With r2SCAN meta-GGA, we obtain for Sn₃ZnPd₄La₂ in No. 115 an interband part of Im ε(ω) at a photon energy of 0.5 eV of 92, an interband part of Im ε(ω) at a photon energy of 0.75 eV of 36, an interband part of Im ε(ω) at a photon energy of 1 eV of 22, an interband part of Im ε(ω) at a photon energy of 1.25 eV of 18, an interband part of Im ε(ω) at a photon energy of 1.5 eV of 14 and an interband part of Im ε(ω) at a photon energy of 2 eV of 13.
With HSE06 hybrid DFT, we obtain for ThCs₂Se₃ in No. 12 a calculated minimum vertical gap between the valence and conduction bands of 3.48 eV, a calculated band gap with SOC of 3.23 eV and a calculated spin-orbit-corrected direct band-gap energy of 3.42 eV.
With r2SCAN meta-GGA, we obtain for WNb₆ in No. 148 a bulk modulus of 191 GPa.
With r2SCAN meta-GGA, we obtain for Ni₂ZrP₂ in No. 164 an average net Bader charge per Zr atom of 1.73 e, an average net Bader charge per Ni atom of 0.11 e and an average net Bader charge per P atom of -0.98 e.